## a-SiO₂ with a surface OH coverage of 4.1 per nm², (cyclopentadienyl)tris(dimethylamido)hafnium adsorbed on a full inhibitor layer of butanoic acid (bound by nPrCOOH + OH* → C4H7O2* + H2O; 3.4 per nm²), less one molecule per cell,, cell footprint 1.45 nm²
transition-state theory on rev-vdW-DF2//r²SCAN+rVV10 results
remark: not checked against measurements; one patch of a glass that a learned potential made; the slab has a lower form; with estimated vibrations
Arrhenius activation energy of molecular desorption (250 °C): 0.99 eV
log10 of the rate constant of molecular desorption in s⁻¹ (150 °C): 7.3
log10 of the rate constant of molecular desorption in s⁻¹ (250 °C): 9.6
log10 of the rate constant of molecular desorption in s⁻¹ (350 °C): 11.1